wurtzite-derived beryllium silicon nitride, Mg$_{\mathrm{i}}$ defect by r²SCAN -> change of the cell's net moment with one Mg atom added 0.00 μB
V$_3$Ga$_2$C (space group P4$_1$32), Mg$_{\mathrm{i}}$ defect by r²SCAN -> change of the cell's net moment with one Mg atom added 0.00 μB